Computed values

Task: estimate the PBEsol on rescaled r²SCAN geometries result for P migration by the interstitial mechanism in MoN in Pnma (at rest P takes a site of N and pushes that atom out) (remark: not checked against measurements; the small cell strains the interstitial, raising its energy; the small cell strains the saddle, raising its energy; a lower path may have been missed; reaching this path from the most stable site may cost more).
Answer: migration barrier for diffusion within the (100) plane (without zero-point energy) 3.38 eV and migration barrier for diffusion within the (100) plane (with zero-point energy from r2SCAN) 3.37 eV